Computed values

Formula & Symmetry & Functional & Result \\
\hline
orthorhombic Fe2 Ga1 O12 V3 & Cmcm & r²SCAN+U & bulk modulus 104 GPa \\
Na16Si7O20(O2)2 & P1 & DFT-r2SCAN & self-trapped hole (STH) binding energy 1.57 eV; separation between the STH level and the top of the valence band 3.20 eV \\